DFT results

NdCuIn3 [I4mm] by mBEEF (remark: doubtful: it includes the strain energy of another functional's geometry) → E_form -0.43 eV/atom
monoclinic HgPb2S5Sn2 [No. 8] by PET-OMat-S (machine-learned potential) (remark: without LO-TO splitting) → highest Γ-point phonon frequency 223 1/cm
cubic AgPdSn [No. 216] by LDA → density of states N(E) averaged over approximately E_F ± 0.2 eV 0.414 states/eV per atom, average Fermi velocity 10.55 10⁵ m/s, Voigt–Reuss–Hill shear modulus 10.12 GPa, VRH-averaged elastic modulus E 29.52 GPa, elastic stiffness c11 133.3 GPa, elastic stiffness c12 109.9 GPa
trigonal BaMnO2 [No. 152] by SevenNet-0 (machine-learned potential) (remark: without LO-TO splitting) → highest Γ-point phonon frequency 561 1/cm
P3-NaS2V, +2% uniaxial strain along [11-20], other dimensions held by LDA (remark: not the ground state) → density of states N(E) averaged over approximately E_F ± 0.2 eV 1.018 states/eV per atom, average Fermi velocity 0.899 10⁵ m/s, spin polarization near E_F 99.50 %, max. atomic spin moment m_s 2.162 μB
trigonal Al4AsGa2P5 [No. 156] by TASK → electron band mass 0.34 m_e
tetragonal In3O2Y6 [No. 139], +1.6% biaxial strain in the (001) plane by r2SCAN+D3(BJ)-ATM → density of states N(E) averaged over approximately E_F ± 0.4 eV 0.454 states/eV per atom, strain energy per atom 4.574 meV atom⁻¹, mean biaxial stress (tension positive) 1.955 GPa
monoclinic CoNa2NiO4 [No. 12] by MACE-MPA-0 (machine-learned potential) (remark: without LO-TO splitting) → highest Γ-point phonon frequency 444 1/cm
tetragonal Ag2As2Ba [No. 139], at 1 GPa by TM → density of states N(E) averaged over approximately E_F ± 0.2 eV 0.394 states/eV per atom
L10 FeNi [No. 123] by HSE12s → calculated E_g 0.00 eV
tetragonal AlInNa2Se4 [No. 82] by HSE06 → calculated E_g 3.00 eV
KPH [P1] by HSE06 (remark: doubtful) → m_h* (harmonic average over directions) 1.816 m_e